MnW$_{3}$Fe$_{2}$B$_{4}$ (space group Amm2, No. 38) by TM → near-Fermi-level density of states (DOS, window half-width ≈ 0.4 eV) 0.499 states/eV per atom, spin polarisation in the vicinity of the Fermi level -9.18 %, highest spin moment of any atom 2.190 Bohr magnetons
CrPd5Te (space group P4/mmm) by r2SCAN meta-GGA (remark: not the ground state) → near-Fermi-level density of states (DOS, window half-width ≈ 0.4 eV) 0.761 states/eV per atom, spin polarisation in the vicinity of the Fermi level 61.55 %, highest spin moment of any atom 3.682 Bohr magnetons
Ta2GaC MAX phase (space group P63/mmc), Co substituting for Ta, 1 in 16 by r2SCAN meta-GGA → near-Fermi-level density of states (DOS, window half-width ≈ 0.4 eV) 0.370 states/eV per atom
Sr$_{2}$Zn$_{3}$Al$_{4}$Si (space group P-4m2, No. 115), point defect $\mathrm{V_{Al}}^{×}$ (site 1 of 3), 30-site supercell by r²SCAN+D3(BJ)-ATM → near-Fermi-level density of states (DOS, window half-width ≈ 0.4 eV) 0.346 states/eV per atom
RuAgBi$_{2}$O$_{6}$ (space group R3, No. 146), point defect $\mathrm{V_{Bi}}^{×}$ (site 2 of 2), 30-site supercell by DFT (PBEsol) (remark: doubtful: the moment doesn't fit the electron count, so bands are partly filled on this k-mesh) → near-Fermi-level density of states (DOS, window half-width ≈ 0.4 eV) 0.433 states/eV per atom, spin polarisation in the vicinity of the Fermi level 18.88 %, total spin moment m$_{s}$ of the cell 4.994 Bohr magnetons, highest spin moment of any atom 1.024 Bohr magnetons
MgSc$_{2}$Al$_{9}$ (space group P4/mmm, No. 123), point defect $\mathrm{Hf_{Sc}}$, 1 in every 8 substituted by DFT-LDA → near-Fermi-level density of states (DOS, window half-width ≈ 0.4 eV) 0.396 states/eV per atom
YB$_{6}$ (space group Pm-3m, No. 221), point defect $\mathrm{K_{Y}}$, 1 in every 4 substituted by r²SCAN+rVV10 → near-Fermi-level density of states (DOS, window half-width ≈ 0.4 eV) 0.084 states/eV per atom
Ca$_{3}$ZnAl$_{3}$Sn$_{2}$ (space group P31m, No. 157) by r2SCAN meta-GGA → near-Fermi-level density of states (DOS, window half-width ≈ 0.4 eV) 0.320 states/eV per atom